With r²SCANh, we obtain for NaSc2NbO6 (R3) a calculated least direct gap of 5.45 eV and a density of 4.24 g/cm³. Calculations on CsGeF3 (R3m) with r²SCAN yield a calculated least direct gap of 4.32 eV. Calculations on BaCuP (P63/mmc) with HSE06 yield a calculated least direct gap of 0.94 eV, a density of 5.45 g/cm³ and an energy above competing phases of -85 meV/atom. With HSE06, we obtain for Ir3Se2Br5 (P3) a calculated least direct gap of 1.96 eV. Calculations on SrAgAs (P63/mmc) with HSE06 yield a calculated least direct gap of 0.43 eV. With HSE06, we obtain for sodium hexafluoroaluminate (Na3AlF6) (R3) a calculated least direct gap of 9.22 eV. With HSE06, we obtain for Si2P3H5 (R3) a calculated least direct gap of 4.28 eV. With r²SCAN+U, we obtain for CoFe2F6 (C2/m) a calculated least direct gap of 3.06 eV.